When Janus SnSSe in P3m1 is calculated with HSE06@PBE, the computed smallest direct gap is 1.984 eV.
When the hexagonal TaNb5N6(10-10) surface in P-62m (13.3 Å thick film) is calculated with PBE, the density of states within about 0.2 eV of the Fermi level is 0.404 states/eV per atom.
When a sheet of As2Sb2Br5ClI6 is calculated with r²SCAN, the energy of mixing from AsSbCl3I3 and AsSbBr3I3 as such sheets is 0.520 meV/atom.
When the cubic AlN(110) surface in F-43m (9.3 Å thick film) is calculated with MS2 (remark: doubtful: it includes the strain energy of another functional's geometry), the surface energy is 2.5 J/m2.
When MgZn5O6 in R3 is calculated with rSCAN (remark: doubtful: it includes the strain energy of another functional's geometry), the energy of formation is -1.9 eV/atom.
When monoclinic In2Al5GaN2As6 in Cm is calculated with PBE, the energy of formation is -0.4 eV/atom.
When hexagonal TaAl5 in P6_322 is calculated with PBE, the density of states within about 0.4 eV of the Fermi level is 0.472 states/eV per atom.
We ran PBEsol on tetragonal CdMgCl4 in I-4 and found that its lattice constant a is 5.594 Å and its lattice constant c is 11.03 Å.
When cubic Li4Br3Cl in Pm-3m is calculated with LDA, the bulk modulus is 35 GPa.
When the (11-20) surface of TaNbC2 in R-3m (7.8 Å film) is calculated with PBE, the density of states within about 0.2 eV of the Fermi level is 0.465 states/eV per atom.
We ran PBE on the orthorhombic HfPtSi(001) surface in Pnma (11.3 Å thick film) and found that its work function is 4.1 eV.
We ran PBEsol on the tetragonal Zr2CN(110) surface in P4/mmm (11.5 Å thick film) and found that its density of states at the Fermi level is 0.234 states/eV per atom.
When the hexagonal YAuSn(10-10) surface in P6_3mc (4.1 Å thick film) is calculated with MACE-MPA-0 (machine-learned potential), the surface energy is 1.1 J/m2.
We ran PBEsol on the orthorhombic Ru3Pt(100) surface in Imm2 (5.4 Å thick film) and found that its mean distance to the nearest neighbour is 2.528 Å, its distance between the film's outermost nuclei is 4.141 Å and its shortest distance between two atoms is 2.484 Å.
When the tetragonal Na4H3F(110) surface in P4/mmm (11.8 Å thick film) is calculated with PBEsol, the electron affinity is 0.8 eV.
When V_{Nb}^× in rhombohedral Li2TaNbO6 in R3 (40-atom supercell, elemental reference states) is calculated with PBEsol (remark: doubtful: it includes the strain energy of another functional's geometry), the defect formation energy is 17.7 eV.
When the tetragonal SnSe2(110) surface in I-42d (10.2 Å thick film) is calculated with PBEsol, the surface energy is 0.5 J/m2.
When a 2D sheet of Janus PtSSe (layer count 2) is calculated with MS2 (remark: doubtful), the electron affinity is 5.4 eV.
We ran r²SCAN on Ti2SiGe in C2/m (remark: doubtful: it includes the strain energy of another functional's geometry) and found that its energy of formation is -0.5 eV/atom.
We ran PBEsol on a (001) thin film of GaAl4 (roughly 12 Å in thickness, a {311} face of the cubic parent, outermost aluminum substituted with indium) and found that its work function is 4.0 eV.
When P substituting for C (next to 3 Si and 1 Sn) in SnSiC2 in P63mc (1 in 16) is calculated with r2SCAN+rVV10 (remark: doubtful), the computed widest gap near the Fermi level is 0.573 eV.
We ran PBEsol on the (100) surface of Na3LiAgCl3Br2 in Imm2 (4.0 Å film) and found that its mean distance to the nearest neighbour is 2.537 Å, its distance between the film's outermost nuclei is 7.338 Å and its shortest distance between two atoms is 2.358 Å.
Experiment gives BaS (Fm-3m) a smallest direct gap of 3.94 eV (NaCl type, single crystal, 2 K, direct gap at X point). We ran PBE on rock-salt BaS in Fm-3m and found that its computed smallest direct gap is 2.324 eV.
When the orthorhombic NiCuAl2(100) surface in Imm2 (6.9 Å thick film) is calculated with PET-OMat-S (machine-learned potential), the surface energy is 1.5 J/m2.